Computed values

* α-quartz SiO₂(10-10) surface with 7.6 vicinal Si-OH groups per nm², etch step (*O)2Si(OH)2 + H2O(g) + H2O(g) → (*O)Si(OH)3 + *OH + H2O(g) (H2O breaking the Si-O back bond, with a second H2O as the proton's relay; once the site has reacted with 1 H2O), supercell cross-section 1.31 nm²: transition-state theory on HSE06-D3(BJ)//r²SCAN+rVV10 (remark: r2SCAN+rVV10 missed its lab check on barriers; a higher saddle may lie on the way) log10(k/s⁻¹) for barrier crossing from the adsorbed state at 25 °C -18.7, log10(k/s⁻¹) for barrier crossing from the adsorbed state at 250 °C -6.0, log10(k/s⁻¹) for barrier crossing from the adsorbed state at 600 °C 0.7